Calculated properties

ωB97M-V//ωB97X-D3(BJ) run on gaseous Mo(NtBu)2H, name: bis(tert-butylimido)hydridomolybdenum (remark: not checked against measurements; spin-contaminated; lacks the spin-orbit correction) finished: vertical electron affinity = 0.89 eV